4H-zinc monosulfide, P_S (site 2 of 2), 1 in 16 by PET-OMat-S (machine-learned potential) → substitution energy E_sub 2.01 eV
khatyrkite (Al2Cu), Ag_Cu, 1 in 8 by rVV10 (remark: doubtful: it includes the strain energy of another functional's geometry) → substitution energy E_sub 0.85 eV
SnC (P63mc), B substituting for C (site 2 of 3), 1 in 24 by DFT (PBEsol) → substitution energy E_sub 0.21 eV
ordered In0.5Al0.5As0.25Sb0.75 (Pmm2), Ti_In (next to 2 As and 2 Sb), 1 in 8 by DFT (r2SCAN) (remark: doubtful: it includes the strain energy of another functional's geometry) → substitution energy E_sub 0.50 eV